Ti₆O (space group P3̄1m) (under biaxial strain of -3.6% in the (112̄0) plane) was studied in GFN1-xTB (tight binding), where its strain energy equals 29.68 meV atom⁻¹ and its mean in-plane stress σ∥ (positive = tensile) equals -9.567 GPa.